Crystal & Method & Interface dipole barrier [eV] \\
\hline
tetragonal yttrium disilicide (001) on sulvanite-type copper vanadium selenide (100) & r2SCAN+rVV10 & -0.50 \\
cubic SrPd$_{2}$(111) on orthorhombic disilicon dinitride oxide (100) & r2SCAN+rVV10 & -2.43 \\